Crystal & Space group & Case & Method & Result \\
\hline
orthorhombic bismuth niobate & Cmc21 & - & DFT-r2SCAN & refractive indices for light polarised (along a) 2.519; refractive indices for light polarised (along b) 2.366; refractive indices for light polarised (along c) 2.402 \\
monoclinic GeTeSe & P21/m & at T = 300 K & r²SCAN+rVV10 & cubic forces at classical thermal displacements percent of harmonic 20; four phonon percent of heat carrying phonons scattering 10; tunnelling percent of conductivity 5 \\
orthorhombic La4N2Te3 & Pnma & at T = 600 K & r²SCAN+rVV10 & cubic forces at classical thermal displacements percent of harmonic 21; four phonon percent of heat carrying phonons scattering 8; tunnelling percent of conductivity 30 \\
orthorhombic BaZn2B2O6 & P212121 & - & DFT-r2SCAN & rms displacement at 298 K (Ba, a) 0.113 Å; rms displacement at 298 K (Ba, b) 0.112 Å; rms displacement at 298 K (Ba, c) 0.101 Å; rms displacement at 298 K (Zn, a) 0.093 Å; rms displacement at 298 K (Zn, b) 0.109 Å; rms displacement at 298 K (Zn, c) 0.098 Å \\